Crystal	System	Functional	Remark	Result
amorphous GaZnO_x (Ga/Zn = 1/1)	Zn atom (bonded to 4 O; 3.55 Å from the defect) at an O vacancy (charge +2; the missing O was bonded to 3 Ga; nearest metals Ga at 1.8 Å, Ga at 1.8 Å, Ga at 2.3 Å, Zn at 3.3 Å and Zn at 3.4 Å)	r²SCAN	such values missed their lab check; a learned potential made the glass; includes a lasting rearrangement of the glass	⁶⁷Zn quadrupole coupling constant (C_Q) 21.5 MHz; asymmetry ηQ of the quadrupole coupling tensor 0.83
amorphous GaZnO_x (Ga/Zn = 1/5)	Zn atom (bonded to 4 O; 3.62 Å from the defect) at an O vacancy holding one H (charge -1; as H on metal; the missing O was bonded to 2 Ga and 1 Zn; nearest metals Ga at 1.4 Å, Ga at 1.6 Å, Zn at 1.7 Å, Zn at 3.2 Å and Zn at 3.3 Å)	LAK on r2SCAN geometries	such values missed their lab check; a learned potential made the glass; it may ionize in a larger cell; metals trap two of the electrons, and in HSE06 such forms are almost never as stable as charge +1	⁶⁷Zn quadrupole coupling constant (C_Q) 22.4 MHz
amorphous oxide with a metal composition of In:Ga:Zn = 2:1:3	Zn atom (bonded to 4 O; 3.66 Å from the defect) at an O vacancy holding one H (charge -1; as H on metal; the missing O was bonded to 2 In and 2 Zn; nearest metals In at 2.2 Å, In at 2.3 Å, Zn at 2.4 Å, Ga at 2.9 Å and Zn at 3.0 Å)	LAK on r2SCAN geometries	such values missed their lab check; a learned potential made the glass; it may ionize in a larger cell; metals trap two of the electrons, and in HSE06 such forms are almost never as stable as charge +1	⁶⁷Zn quadrupole coupling constant (C_Q) -26.3 MHz
amorphous oxide with a metal composition of In:Ga:Zn = 1:1:2	Zn atom (bonded to 4 O; 3.70 Å from the defect) at an O vacancy (charge 0; the missing O was bonded to 1 Ga and 3 Zn; nearest metals Ga at 1.4 Å, Zn at 1.7 Å, Zn at 1.7 Å, Zn at 2.3 Å and Zn at 3.3 Å)	r²SCAN	such values missed their lab check; a learned potential made the glass; the sign means little, as η is near 1	⁶⁷Zn quadrupole coupling constant (C_Q) 11.0 MHz; asymmetry ηQ of the quadrupole coupling tensor 0.95